Simulation summary

Compound	Space group	Method	Result
CuCaF$_{4}$	I4/mcm, tetragonal	r2SCAN meta-GGA	average second-order on-site IFC of Ca atoms 142 N/m; average second-order on-site IFC of Cu atoms 261 N/m; average second-order on-site IFC of F atoms 114 N/m
Fe$_{8}$Ba$_{6}$S$_{15}$	I4/m, tetragonal	r2SCAN meta-GGA	average second-order on-site IFC of Ba atoms 57 N/m; average second-order on-site IFC of Fe atoms 144 N/m; average second-order on-site IFC of S atoms 108 N/m
La2ScTaO7	Imma	r2SCAN meta-GGA	average second-order on-site IFC of La atoms 194 N/m; average second-order on-site IFC of Sc atoms 215 N/m; average second-order on-site IFC of Ta atoms 443 N/m; average second-order on-site IFC of O atoms 179 N/m
Cs2Al2O(PO4)2	P-1	r2SCAN meta-GGA	average second-order on-site IFC of Cs atoms 29 N/m; average second-order on-site IFC of Al atoms 475 N/m; average second-order on-site IFC of P atoms 1046 N/m; average second-order on-site IFC of O atoms 363 N/m
Ni5(SeO3)4Br2	P-1	r2SCAN+U	average second-order on-site IFC of Ni atoms 168 N/m; average second-order on-site IFC of Se atoms 541 N/m; average second-order on-site IFC of Br atoms 49 N/m; average second-order on-site IFC of O atoms 248 N/m
Ag$_{2}$SrSiS$_{4}$	I222, orthorhombic	r2SCAN meta-GGA	average second-order on-site IFC of Ag atoms 51 N/m; average second-order on-site IFC of Sr atoms 45 N/m; average second-order on-site IFC of Si atoms 298 N/m; average second-order on-site IFC of S atoms 137 N/m
CdCu$_{2}$SiSe$_{2}$S$_{2}$	Fmm2, orthorhombic	r2SCAN meta-GGA	average second-order on-site IFC of Cu atoms 60 N/m; average second-order on-site IFC of Cd atoms 86 N/m; average second-order on-site IFC of Si atoms 248 N/m; average second-order on-site IFC of Se atoms 151 N/m; average second-order on-site IFC of S atoms 157 N/m
BeSe (beryllium selenide)	P4$_{2}$/mnm, tetragonal	r2SCAN meta-GGA	average second-order on-site IFC of Be atoms 121 N/m; average second-order on-site IFC of Se atoms 164 N/m
B19 VPt	Pmma	r2SCAN meta-GGA	average second-order on-site IFC of V atoms 154 N/m; average second-order on-site IFC of Pt atoms 214 N/m
VAg$_{3}$Se$_{4}$	P-43m, cubic	r2SCAN+rVV10	average second-order on-site IFC of Ag atoms 78 N/m; average second-order on-site IFC of V atoms 234 N/m; average second-order on-site IFC of Se atoms 136 N/m
Pd$_{10}$Mg$_{5}$Si$_{16}$	F-43m, cubic	r2SCAN meta-GGA	average second-order on-site IFC of Mg atoms 52 N/m; average second-order on-site IFC of Pd atoms 158 N/m; average second-order on-site IFC of Si atoms 164 N/m
α-cesium chloride	-	r2SCAN+rVV10	average second-order on-site IFC of Cs atoms 31 N/m; average second-order on-site IFC of Cl atoms 30 N/m